Computed values

According to r²SCAN+rVV10, the band of the O-H stretch of weakly hydrogen-bonded OH bonded to Si (the higher in wavenumber of 2 such; 2 modes per cell) at the reacting site after the step O-MoOCl3* + H → O-MoOCl2* + HCl (earlier: MoOCl4 binds at O-H and loses Cl as HCl) on α-cristobalite SiO2(101) surface with 4.9 single silanol groups per nm² (1.6 nm² supercell) (remark: the product may have lower forms) has a mean length of the stretching bonds of 0.965 Å, a Cartesian force constant between the bond's two atoms (along the bond) of 48.4 eV/Å² and a hydrogen-bond length from H to O of 2.52 Å.